r²SCAN+rVV10 gives KSn3As3 (Pnma) a conduction-band density-of-states effective mass of 0.60 m_0, an effective density of states for electrons at T = 300 K of 1.2e+19 cm^-3, a ΔE to next CB of 0.00 eV, a valence-band hole effective mass of 0.46 m_0, an effective hole mass for density of states calculations of 0.81 m_0 and a VB effective density of states at 300 K of 1.8e+19 cm^-3. r2SCAN meta-GGA predicts that La8RuRh2Pt (P2/m) has an electronic density of states at the Fermi level N(EF) of 0.87 per eV per atom. HSE06 hybrid DFT predicts that Na4Zn2SnGe (Amm2) has a calculated band gap of 0.00 eV. HSE06 hybrid DFT predicts that CrH16C8O2Br2 (P-1) has a calculated band gap of 3.47 eV. r2SCAN meta-GGA predicts that NbCo4Ru (F-43m) has an occupation n_4d per Nb atom of 4.4, an occupied Nb 4d band center relative to the Fermi level of -2.81 eV, an occupation n_3d per Co atom of 7.7, an occupied Co 3d band center relative to the Fermi level of -3.05 eV, an occupation n_4d per Ru atom of 7.4 and an occupied Ru 4d band center relative to the Fermi level of -2.59 eV. r2SCAN meta-GGA gives HfRhAl5 (P4/mmm) an interband imaginary permittivity ε″ at 0.5 eV of 13, an interband imaginary permittivity ε″ at 0.75 eV of 20, an interband imaginary permittivity ε″ at 1 eV of 19, an interband imaginary permittivity ε″ at 1.25 eV of 17, an interband imaginary permittivity ε″ at 1.5 eV of 16 and an interband imaginary permittivity ε″ at 2 eV of 20. r²SCAN+rVV10 gives AlSiS3 (P-31m) a ΔHf of -0.92 eV per atom. HSE06 hybrid DFT gives DyTm5N6 (C2/m) (remark: 4f levels left out) a calculated band gap of 0.97 eV. r2SCAN meta-GGA gives CdTcF6 (R-3) a Tc–F nearest-neighbor distance of 1.94 angstrom and a Cd–F nearest-neighbor distance of 2.23 angstrom. r2SCAN meta-GGA predicts that TiPdGe (P63mc) has a Pd–Ge nearest-neighbor distance of 2.49 angstrom and a Ti–Pd nearest-neighbor distance of 2.69 angstrom. r²SCAN+SOC gives Fr2LiAl3F12 (R-3m) a r²SCAN bandgap including SOC of 7.89 eV. HSE06 hybrid DFT predicts that RbZrVF7 (Cmcm) has a calculated Eg (direct) of 3.47 eV. r2SCAN meta-GGA predicts that YBSe3 (P21/c) has a ΔHf of -1.12 eV per atom. r²SCAN shifted to the HSE06 gap predicts that KNpTaO6 (Imma) has a refractive index na at 589 nm of 2.09, a RI at 589 nm (along b) of 2.09 and a refractive index at 589 nm for light polarized along c of 2.07. r²SCAN+U gives CaAg2CuF6 (P21/c) an atomic volume of 13.8 A^3/atom. r2SCAN meta-GGA predicts that Y6Rh5Zn (Immm) has an interband imaginary permittivity ε″ at 3 eV of 9.2 and an interband imaginary permittivity ε″ at 5 eV of 8.7. r2SCAN meta-GGA gives Th7Co3 (P63mc) (remark: metallic, and in good metals electrons carry most of the heat) a Pugh ratio (K/G) of 3.24, a longitudinal speed of sound of 2.97 km s⁻¹, a shear wave velocity of 1.39 km s⁻¹, a mean acoustic wave velocity of 1.56 km s⁻¹, a Debye temperature θD of 159 K and a minimum phonon thermal conductivity of 0.37 W/mK. r²SCAN+rVV10 predicts that Sr2YAlTe5 (Cmc21) has a ΔHf of -1.53 eV per atom. r2SCAN meta-GGA predicts that Pb2YbSbO6 (C2/m) has a VB effective density of states at 300 K of 5.1e+20 cm^-3, an energy separation to the next valence band of the same spin of 0.03 eV and an absolute energy difference between the majority- and minority-spin VBMs of 0.04 eV. r²SCAN+U+rVV10 predicts that MgCo5MnO12 (P1) has a 45 component of the elastic stiffness tensor in Voigt notation of -0.3 GPa, a 46 component of the elastic stiffness tensor in Voigt notation of 2.9 GPa and a 56 component of the elastic stiffness tensor in Voigt notation of 0.5 GPa. r²SCAN+rVV10 gives C14H12CoN4 (C2/c) a 46 component of the elastic stiffness tensor in Voigt notation of -0.6 GPa. r²SCAN+U+rVV10 gives Rb2VCl4F (P4/mmm) a Vzz at the F nucleus of 11.4 ×10²¹ V/m² and a ηQ(F) of 0.43. r2SCAN meta-GGA gives CaCu2S2 (P-3m1) a bulk elastic modulus of 83 GPa. r2SCAN meta-GGA gives Hf2Ni3Au (P4mm) an atomic volume of 15.0 A^3/atom.